DFT results

1. cubic InN (F4̄3m, #216): r²SCAN computed energy band gap 0.00 eV [lab value: band gap = 0.61 eV (zincblende, direct)]
2. tetragonal Mn₃Co₄Ge (I4/mmm, #139): r²SCAN computed energy band gap 0.00 eV
3. triclinic BaY₂Si₂O₇F₂ (P1̄, #2): r²SCAN computed energy band gap 5.85 eV
4. monoclinic Mg₂Ge₂AsP₃ (C2, #5): r²SCAN computed energy band gap 1.66 eV
5. orthorhombic CaSc₂Te₄ (Pnma, #62): DD-RSH-CAM with spin-orbit coupling computed energy band gap 1.03 eV
6. ScAlO₃ perovskite: r2SCAN0 computed energy band gap 7.77 eV
7. Ca4As2S (I-42d): HSE06 computed energy band gap 2.39 eV
8. Ba3(AsO4)2 (R-3m): HSE06 computed energy band gap 6.28 eV
9. rhombohedral MnFe₃Si₄ (R3, #146): r²SCAN computed energy band gap 0.00 eV
10. cubic Ba₂YPaO₆ (Fm3̄m, #225): HSE06 computed energy band gap 5.54 eV
11. tetragonal Ba₂S₃ (I4₁md, #109): HSEsol computed energy band gap 2.53 eV
12. spinel ZnGa2O4 (Fd-3m): HSE06 computed energy band gap 4.40 eV